Calculated properties

NiVO4 [C2/m], (001) surface, 12.0 Å film by r²SCAN -> surface formation energy 0.45 J m⁻²
SnO₂(001) surface [Fd3̄m, #227], 6.7-Å-thick slab by SevenNet-l3i5 (machine-learned potential) -> surface formation energy 0.82 J m⁻²
Mg2CdHgSe4 [Cm], (010) surface, 10.7 Å film by PBEsol -> surface formation energy 0.38 J m⁻²
LiMoOsAl [F-43m], (110) surface, 6.4 Å film by r²SCAN -> surface formation energy 2.48 J m⁻²
InAl₄As₃Sb₂(010) surface [Cm, #8], 8.4-Å-thick slab by PET-OMat-S+D3(BJ) (machine-learned potential) -> surface formation energy 0.77 J m⁻²
TaCo4Al5 [P4/mmm], (110) surface, 8.0 Å film by HSE06 (remark: doubtful: it includes the strain energy of another functional's geometry) -> surface formation energy 2.43 J m⁻²
Au₃Cu(311) surface [Pm3̄m, #221], 6.0-Å-thick slab by WC (remark: doubtful: it includes the strain energy of another functional's geometry) -> surface formation energy 1.69 J m⁻²
Nb₂Co₃Ge(101̄0) surface [P6₃/mmc, #194], 4.2-Å-thick slab by PBEsol -> surface formation energy 3.05 J m⁻²
Zr₂Ni₄ZnAl(101̄0) surface [P3̄m1, #164], 3.5-Å-thick slab by PBEsol -> surface formation energy 2.59 J m⁻²
BaPdAs [P-6m2], (11-20) surface, 4.3 Å film by PET-MAD-S 1.6 (machine-learned potential) -> surface formation energy 0.80 J m⁻²
Sc₂MoO₆(001) surface [P4₂/mnm, #136], 13.9-Å-thick slab by SCAN+rVV10 (remark: doubtful: it includes the strain energy of another functional's geometry) -> surface formation energy 1.65 J m⁻²
Ag₃Sn(100) surface [Imm2, #44], 4.7-Å-thick slab by PBEsol -> surface formation energy 0.83 J m⁻²
CaIrGaAl(112̄0) surface [R3m, #160], 4.3-Å-thick slab by r²SCAN -> surface formation energy 1.20 J m⁻²
Fe₂Co(112̄0) surface [P6̄m2, #187], 4.9-Å-thick slab by EAM (force field) -> surface formation energy 1.88 J m⁻²
Cu₂SiS₃(010) surface [Fdd2, #43], 5.5-Å-thick slab by PBEsol -> surface formation energy 0.43 J m⁻²
Ge₆SiC(112̄0) surface [R3m, #160], 5.7-Å-thick slab by PET-OMAD-S (machine-learned potential) -> surface formation energy 0.75 J m⁻²
Ti₃Ta₂Ru₄Co(110) surface [P4mm, #99], 8.6-Å-thick slab by LDA (remark: doubtful: it includes the strain energy of another functional's geometry) -> surface formation energy 2.77 J m⁻²
ScAg₈Zn₂(110) surface [C2/m, #12], 11.9-Å-thick slab by HSEsol (remark: doubtful: it includes the strain energy of another functional's geometry) -> surface formation energy 1.35 J m⁻²
GaAlAs₂(100) surface [Imm2, #44], 7.4-Å-thick slab by PBEsol -> surface formation energy 0.49 J m⁻²
Ti₄Nb₃Pt₂(0001) surface [P3̄m1, #164], 8.4-Å-thick slab by LDA (remark: doubtful: it includes the strain energy of another functional's geometry) -> surface formation energy 3.85 J m⁻²
CeTiGe(100) surface [I4/mmm, #139], 8.0-Å-thick slab by PET-OMat-S (machine-learned potential) -> surface formation energy 1.18 J m⁻²
Ca2GaAl2 [C2/m], (010) surface, 8.9 Å film by HSE06 (remark: doubtful: it includes the strain energy of another functional's geometry) -> surface formation energy 0.91 J m⁻²
L12-ordered Fe₃Pt(311) surface, 6.6-Å-thick slab by r2SCAN+rVV10 (remark: doubtful: it includes the strain energy of another functional's geometry) -> surface formation energy 2.61 J m⁻²
Sc₂Ru₃Al(010) surface [Cmmm, #65], 6.6-Å-thick slab by PBEsol -> surface formation energy 2.12 J m⁻²
Nb₂Co₂In(100) surface [P4/mbm, #127], 14.0-Å-thick slab by LDA (remark: doubtful: it includes the strain energy of another functional's geometry) -> surface formation energy 2.44 J m⁻²
Ta₄Mo(100) surface [I4/m, #87], 10.9-Å-thick slab by PBEsol -> surface formation energy 3.10 J m⁻²
InAl₃P₄(010) surface [Cm, #8], 7.9-Å-thick slab by PET-OMat-S (machine-learned potential) -> surface formation energy 0.70 J m⁻²
SrPtGe(001) surface [P2₁3, #198], 9.9-Å-thick slab by HSE06 (remark: doubtful: it includes the strain energy of another functional's geometry) -> surface formation energy 1.07 J m⁻²
Sr₄PbS₅(100) surface [I4/mmm, #139], 6.3-Å-thick slab by HSE06 -> surface formation energy 0.89 J m⁻²
Pt₃Au₂Cu₄(100) surface [C2/m, #12], 8.0-Å-thick slab by EAM (force field) -> surface formation energy 2.09 J m⁻²
RuPtNi₂Al₄(110) surface [P4mm, #99], 6.4-Å-thick slab by HSE06 (remark: doubtful: it includes the strain energy of another functional's geometry) -> surface formation energy 1.77 J m⁻²
Ti₄C₂SbP(112̄0) surface [P6̄m2, #187], 7.9-Å-thick slab by PBEsol -> surface formation energy 2.19 J m⁻²